{"formula": "Ti-Ta-Ru compound Ti4TaRu5", "sg": "P4/mmm, #123", "case": "(110) facet, 8.7 Å thin film", "xc": "r2SCAN+SOC", "DOS within ~0.2 eV of EF [states/eV per atom]": 0.666}
{"formula": "gold indium antimonide Au3In2Sb", "sg": "Cmcm, #63", "case": "(010) facet, 3.7 Å thin film", "xc": "HSEsol", "DOS within ~0.2 eV of EF [states/eV per atom]": 0.440}